At the r2SCAN+U level, Sr5Mn5O13 (space group P4/m) (remark: without LO-TO splitting) shows a maximum zone-center phonon frequency (no LO-TO splitting) of 682 cm-1.
At the DFT-r2SCAN level, Mn5Ge2 (space group Ibam) (remark: without LO-TO splitting) shows a maximum zone-center phonon frequency (no LO-TO splitting) of 278 cm-1.
At the DFT-r2SCAN level, KSr(BH4)3 (space group Pna2_1) (remark: without LO-TO splitting) shows a maximum zone-center phonon frequency (no LO-TO splitting) of 2449 cm-1.
According to r2SCAN+rVV10, ZnTiF6·6H2O (space group R-3) (remark: without LO-TO splitting) has a maximum zone-center phonon frequency (no LO-TO splitting) of 3651 cm-1.
At the DFT-r2SCAN level, CaGe3 (space group I4/mmm) (remark: without LO-TO splitting) shows a maximum zone-center phonon frequency (no LO-TO splitting) of 224 cm-1.
At the DFT-r2SCAN level, BiGa2RuO8 (space group Cmmm) (remark: without LO-TO splitting) shows a maximum zone-center phonon frequency (no LO-TO splitting) of 766 cm-1.
At the r2SCAN+U level, huanghoite-(Ce) (BaCe(CO3)2F) (remark: without LO-TO splitting) shows a maximum zone-center phonon frequency (no LO-TO splitting) of 1482 cm-1.
According to r2SCAN+rVV10, Ag4TiTe4 (space group I-42m) (remark: without LO-TO splitting) has a maximum zone-center phonon frequency (no LO-TO splitting) of 250 cm-1.
At the DFT-r2SCAN level, Ba4Sc3O10 (space group I4/mmm) (remark: has imaginary modes; without LO-TO splitting) shows a maximum zone-center phonon frequency (no LO-TO splitting) of 514 cm-1.
At the DFT-r2SCAN level, Sr3CuTa2O9 (space group C2/m) (remark: has imaginary modes; without LO-TO splitting) shows a maximum zone-center phonon frequency (no LO-TO splitting) of 872 cm-1.
According to DFT-r2SCAN, brownmillerite-type Sr2In2O5 (remark: without LO-TO splitting) has a maximum zone-center phonon frequency (no LO-TO splitting) of 688 cm-1.
At the DFT-r2SCAN level, ditungsten nitride (space group P6_3/mmc) (remark: without LO-TO splitting) shows a maximum zone-center phonon frequency (no LO-TO splitting) of 575 cm-1.
At the r2SCAN+rVV10 level, C5H9N2O8Tm (space group C222_1) (remark: without LO-TO splitting) shows a maximum zone-center phonon frequency (no LO-TO splitting) of 3457 cm-1.
At the DFT-r2SCAN level, SrPdF4 (space group I4/mcm) (remark: without LO-TO splitting) shows a maximum zone-center phonon frequency (no LO-TO splitting) of 511 cm-1.
At the r2SCAN+rVV10 level, BaAuAs (space group P6_3/mmc) (remark: without LO-TO splitting) shows a maximum zone-center phonon frequency (no LO-TO splitting) of 144 cm-1.
At the r2SCAN+rVV10 level, Rb3Nb2Br9 (space group P6_3/mmc) (remark: has imaginary modes; without LO-TO splitting) shows a maximum zone-center phonon frequency (no LO-TO splitting) of 290 cm-1.